DFT results

Cs3Zr7BCl20 (space group R-3c), (0001) surface, terminated by 5 Cl (out of ZrCl12) over 3 Zr, Cs3BCl6, Cl, 3 Zr and ZrCl12 and, on the other side, terminated by Cl over ZrCl7 (out of ZrCl12) and 3 Zr; r²SCAN+rVV10; mean surface energy: 0.37 J/m²; filled surface states above valence top: 0.25 eV; mean tensile surface stress averaged over directions: 0.1 N/m
HfV2Ga4 (space group I4/mmm), (110) surface, ending in Ga over 2 V and, on the other side, ending in HfGa2 over Ga; r2SCAN meta-GGA; mean surface energy: 1.83 J/m²; mean tensile surface stress averaged over directions: 2.4 N/m
strontium palladium silicide (SrPdSi) (space group P213), (111) surface, terminated by Sr over Pd and, on the other side, terminated by Si over 3 Pd; r2SCAN meta-GGA; mean surface energy: 1.17 J/m²; mean tensile surface stress averaged over directions: 0.6 N/m
GeNTe (space group C2/m), (023) surface, terminated by N over half a layer of Te and N and, on the other side, terminated by half a layer of Te over Ge; r²SCAN+rVV10; mean surface energy: 0.19 J/m²; mean tensile surface stress averaged over directions: -0.3 N/m
Cu2AlS3 (space group Imm2), (031) surface, ending in 3 S over Cu2Al and, on the other side, ending in Cu2Al over 3 S; r2SCAN meta-GGA; mean surface energy: 0.64 J/m²; mean tensile surface stress averaged over directions: -0.2 N/m
barium strontium oxide (BaSr2O) (space group Fd-3m), (111) surface, terminated by O over 3 Sr and, on the other side, terminated by Ba over Sr; r²SCAN+rVV10; mean surface energy: 0.39 J/m²; mean tensile surface stress averaged over directions: 0.1 N/m
magnesium zinc oxide (MgZn2O3) (space group Cc), (13-3) surface, terminated by MgZn2O3 over MgZn2O3; r2SCAN meta-GGA; mean surface energy: 1.28 J/m²; mean tensile surface stress averaged over directions: -0.8 N/m
CaSc3(BO3)4 (space group R32), (01-12) surface, terminated by O over CaBO (out of CaScB2O2) and O and, on the other side, terminated by O over ScBO (out of CaScB2O2), O and O; r2SCAN meta-GGA; mean surface energy: 0.92 J/m²; mean tensile surface stress averaged over directions: 0.4 N/m